Computed values

- 5-layer stack of WSe2 in AbA BcB CbC BcB CbC stacking, sites lettered from the bottom, anions in capitals: LDA (remark: not checked against measurements) lattice constant (fixed at the lone layer's) 3.252 Å, electrostatic potential step (vacuum above minus below) -66.2 mV, out-of-plane 2D polarization (positive upward) -0.586 pC/m
- 5-layer WS2 slab with the stacking sequence AbA-BcB-AbA-CaC-AbA, sites lettered from the bottom, anions in capitals: LDA (remark: not checked against measurements) lattice constant (fixed at the lone layer's) 3.131 Å, electrostatic potential step (vacuum above minus below) -2.3 mV, out-of-plane 2D polarization (positive upward) -0.020 pC/m